F4N2Ta (P-1), +3% uniaxial deformation along [001] by MVS → DOS within ~0.2 eV of E_F 0.708 states/eV per atom
CuRu5 (P-6m2) by rev-vdW-DF2 → DOS within ~0.2 eV of E_F 0.868 states/eV per atom
Lu3SSb2 (P-3m1) by HSE → DOS within ~0.2 eV of E_F 0.237 states/eV per atom
HfIr2TiY (I-4m2), using the YTiNbIr2 cell parameters by MS-B86bl → DOS within ~0.2 eV of E_F 0.803 states/eV per atom